Simulation summary

- (001)-oriented Al₁₂Ni surface [Im3̄, #204], 7.5 Å slab: r2SCAN+rVV10 work function 4.07 eV
- Pb7STe6 [P-1], Al substituting for Pb (site 4 of 4), 1 in 14: DFT (r2SCAN) lattice constant a 4.622 Å, lattice parameter b 7.878 Å, unit-cell parameter c 13.57 Å, lattice volume change on a per-atom basis 0.237 %
- NiScF₅ [C2/c, #15], neutral vacant fluorine site (Va_{F}) (3-fold site), 28-atom host supercell, chemical potentials taken from the elemental phases: hybrid DFT (HSE06) (remark: not the ground state; doubtful: it includes the strain energy of another functional's geometry) defect formation energy 5.12 eV
- Y₄AsTe₃ [I4/mmm, #139]: PET-OMat-S (machine-learned potential) G_H 26.79 GPa, aggregate Young's modulus Y (VRH) 70.17 GPa, elastic stiffness coefficient c11 156.5 GPa, elastic stiffness coefficient c12 17.53 GPa, elastic stiffness coefficient c13 20.47 GPa, elastic stiffness coefficient c33 125.0 GPa
- Zn₂Fr₂Te₃ [C2/m, #12]: hybrid DFT (HSE06) (remark: doubtful) direction-averaged hole mass m_h (harmonic mean) 0.936 m₀
- W₃TaSSe₇ [Pm, #6], neutral native selenium interstitial (Seᵢ), supercell size: 24 atoms: rev-vdW-DF2 (remark: doubtful: the cells may differ in a second way, such as a distortion that only some of them made, so their differences needn't come from the stated change) D(E) averaged from about 0.4 eV below to about 0.4 eV above E_F 0.251 states/eV per atom
- SrAg2GaSi [I4mm]: DFT (PBEsol) elastic stiffness coefficient c33 119.7 GPa, elastic stiffness coefficient c44 37.36 GPa, Poisson's ratio ν_H in the Hill approximation 0.302, isotropic aggregate V_P 4.270 km s⁻¹, S-wave velocity of the polycrystalline material 2.276 km s⁻¹, θ_D from the mean sound velocity 277.3 K
- InV₄C₂As [P6̄m2, #187]: PET-OMat-S (machine-learned potential) (remark: without LO-TO splitting) top zone-centre optical mode 647 cm⁻¹
- ZnPd₆La₂ [P3̄m1, #164]: hybrid DFT (HSE06) calculated band-gap energy 0.00 eV
- K2NiF4-type Ca2SiO4 [I4/mmm], W substituting for Si, 1 in 5: DFT (r2SCAN) total magnetic moment per cell 2 μ_B
- (112̄0)-oriented ScY₂N₃ surface [P3̄m1, #164], 6.7 Å slab: DFT (LDA) (remark: doubtful: it includes the strain energy of another functional's geometry) E_surf 2.34 J/m2
- Cu₃Zr₅ [P4/mmm, #123], neutral vacant zirconium site (Va_{Zr}) (site 1 of 3), supercell size: 32 atoms: DFT (PBEsol) D(E) averaged from about 0.4 eV below to about 0.4 eV above E_F 0.856 states/eV per atom